DFT results

Task: estimate the r²SCAN result for Mo2Sc in P6_3/mmc, no. 194.
Answer: bulk modulus K 165 GPa

Task: estimate the r²SCAN result for B2O4Sr in C2, no. 5.
Answer: bulk modulus K 75 GPa

Task: estimate the r²SCAN result for N4PY3 in R3m, no. 160.
Answer: bulk modulus K 143 GPa

Task: estimate the r2SCAN+U result for GeO6V2 in P-1, no. 2.
Answer: bulk modulus K 153 GPa

Q: What does r²SCAN give for Al3Hf in P4/mmm, no. 123?
A: The bulk modulus K is 115 GPa.

Q: What does PBEsol give for Hg2Pt in P4/mmm, no. 123?
A: The bulk modulus K is 109 GPa.

Q: What does r²SCAN give for Y2GaSiI2 in P3m1?
A: The bulk modulus K is 24 GPa.

Q: What does r²SCAN give for Ti3N2Se in P63/mmc?
A: The bulk modulus K is 197 GPa.

Task: estimate the r²SCAN result for TiRe4N3 in P63/mmc.
Answer: bulk modulus K 387 GPa

Q: What does r²SCAN give for CuIn2S4 in Fd-3m, no. 227?
A: The bulk modulus K is 79 GPa.

Task: estimate the r2SCAN+rVV10 result for alpha-GeS.
Answer: bulk modulus K 31 GPa
As measured, GeS (Pnma) has a bulk modulus of 40.7 GPa (alpha-SnS type).

Q: What does r²SCAN give for ReCuAl2 in P4/mmm?
A: The bulk modulus K is 186 GPa.

Task: estimate the r²SCAN result for Hf3Si in Pm-3n, no. 223.
Answer: bulk modulus K 123 GPa

Q: What does PBEsol give for B4ScTi in Pmma, no. 51?
A: The bulk modulus K is 231 GPa.

Task: estimate the r²SCAN result for Be7CuLi in I4_1md, no. 109.
Answer: bulk modulus K 110 GPa

Q: What does r2SCAN+rVV10 give for OsS6V2 in P6_3/mcm, no. 193?
A: The bulk modulus K is 52 GPa.